Computed values

Compound, Symmetry, System, Functional, Remark, Result
Ti2SrBaO6, #160, +2% biaxial strain in the (0001) plane, GGA-PBEsol, -, atomic volume 12.7 A^3/atom
AlGaN2, #160, -, GGA-PBEsol, without LO-TO splitting, ω_max(Γ) 705 cm^-1
Ca2SbF, P4/mmm, -, RPBE, -, computed lowest direct bandgap 0.491 eV
Pb2LiCsCl6, #123, at 1.5 GPa, PET-OMat-S (machine-learned potential), -, atomic volume 34.5 A^3/atom
SnSi4C3Ge2, R3m, -, DFT-LDA, -, DOS near EF (about ±0.2 eV) 0.227 states/eV per atom
HfZr2V2N5, R-3m, +3% biaxial strain in the (11-20) plane, PET-MAD-S 1.6 (machine-learned potential), -, strain energy per atom 25.68 meV per atom; mean in-plane stress (negative in compression) 12.48 GPa
TiNbN2, #123, -2% biaxial strain in the (100) plane, MS2, -, DOS near EF (about ±0.2 eV) 0.421 states/eV per atom; average Fermi velocity 8.254 10⁵ m/s
CuGaTi2O6, R3, "+1.6% uniaxial strain along [1-100], other dimensions held", GGA-PBE, -, average nearest-neighbour interatomic distance 1.922 Å; shortest Ga nearest-neighbour distance 1.973 Å; maximum first-shell Ga–neighbour separation r_max 2.130 Å